Computed values

| compound | system | functional | remark | result |
|---|---|---|---|---|
| SiO2(101) surface (α-cristobalite) bearing 4.9 OH/nm² as single silanols | reaction O-Si(OEt)3* + H2O + H2O → O-Si(OH)(OEt)2* + EtOH + H2O (co-reactant's ligand exchange; following O-H* + Si(OEt)4 → O-Si(OEt)3* + EtOH; the grafted Si is bonded to one O of the surface), surface cell area 1.63 nm² | ωB97M-V//r2SCAN+rVV10 with a CCSD(T) cluster correction | r2SCAN+rVV10 missed its lab check on barriers; a lower path may exist | transition-state energy relative to the adsorbed state 1.68 eV; transition-state energy relative to the separated reactants 0.56 eV; barrier for the back reaction of the adsorbed products 0.93 eV; overall activation energy, largest rise from any state to a later one, with desorption included 1.68 eV |
| Si(110), with one H on each top Si atom | etch step Cl2(g) → Cl (on the site's neighbour Si) + Cl (on the site's own Si), with the surface's Si-Si parted (the first reaction of Cl2 near the Si-Si back bond of (*Si)(*SiH)2SiH), 1.25 nm² cell | rev-vdW-DF2//r2SCAN+rVV10 | r2SCAN+rVV10 missed its lab check on barriers; another bond may react more easily | intrinsic activation barrier (referenced to the adsorbed reactants) 0.47 eV; transition-state energy relative to the separated reactants 0.23 eV; backward activation energy Ea,b 2.60 eV; overall reaction barrier, taken as the greatest climb from any state to one after it 0.47 eV |
| otherwise bare AlN(10-10) | reaction H2(g) + Cl* → H* + HCl(g) (exchange with a surface group; the molecule's H atom bonds to the surface group's Cl atom, and the rest of the molecule stays on the surface) at a surface Al atom, H on an adjacent N, 1.23 nm² surface cell | r2SCAN+rVV10 | not checked against measurements; no saddle was found | transition-state energy relative to the adsorbed state 2.77 eV |
| hydroxylated α-Al2O3(0001), with 15.3 bridging OH per nm² | reaction O-H* + Ga2Cl6 → O-Ga2Cl5* + HCl (first ligand exchange), 1.37 nm² cell | ωB97M-V//r2SCAN+rVV10 | r2SCAN+rVV10 missed its lab check on barriers; a barrierless path may exist; a higher saddle may lie on the way | transition-state energy relative to the adsorbed state 1.30 eV; transition-state energy relative to the separated reactants -1.21 eV |
| H-terminated Si0.5Ge0.5(100)-(2×1) with one H per dimer atom | reaction Si-H* + Sn(NMe2)4 → Si-Sn(NMe2)3* + HNMe2 (ligand exchange on a hydrogen-ended surface), surface cell area 1.22 nm² | r2SCAN+rVV10 | not checked against measurements; one random arrangement of the alloy; the saddle may be that of another motion | transition-state energy relative to the adsorbed state 0.49 eV; transition-state energy relative to the separated reactants -0.18 eV; barrier for the back reaction of the adsorbed products 0.61 eV |
| 4H-SiC(000-1) slab whose top-layer C atoms are each capped with a single H | etch step (*Si)3CH + H(g) → (*Si)2CH2 + *Si• (H• breaking the C-Si back bond, from the C side), 0.98 nm² supercell | r2SCAN+rVV10 | this method missed its lab check on barriers; a lower path may exist; on the hexagonally stacked one of this polytype's two terraces; semilocal DFT tends to lower or remove radicals' barriers | intrinsic activation barrier (referenced to the adsorbed reactants) 1.11 eV; transition-state energy relative to the separated reactants 1.03 eV; backward activation energy Ea,b 0.65 eV; overall reaction barrier, taken as the greatest climb from any state to one after it 1.11 eV |
| pristine In0.5Ga0.5As(110) | etch step *In + *AsH2 + HF(g) → *In-F + AsH3(g) (HF turning AsH2 into AsH3, with its F going to In; once the site has reacted with 2 HF), 1.46 nm² supercell | RPBE//r2SCAN+rVV10 | not checked against measurements; a higher saddle may lie on the way; the alloy is an ordered stand-in; the barrier may be largely the molecule's release from another site; the saddle covers only a later part of the step | intrinsic activation barrier (referenced to the adsorbed reactants) 0.41 eV; transition-state energy relative to the separated reactants 0.35 eV; overall activation energy (maximum energy rise from any state to any later state, desorption included) 0.41 eV |
| hydroxylated monoclinic HfO2(-111), with 2.3 terminal OH and 2.3 bridging OH per nm² | reaction O-H* + SiH3Cl → O-SiH3* + HCl (first ligand exchange), 1.31 nm² cell | HSE06-D3(BJ)//r2SCAN+rVV10 | r2SCAN+rVV10 missed its lab check on barriers; a higher saddle may lie on the way; a lower path may exist; other bonds change too | transition-state energy above the adsorbed reactants 1.56 eV; transition-state energy relative to the separated reactants -0.08 eV; barrier for the reverse step from an intermediate 1.91 eV; overall activation energy (maximum energy increase from any state to any later state, including desorption) 1.81 eV |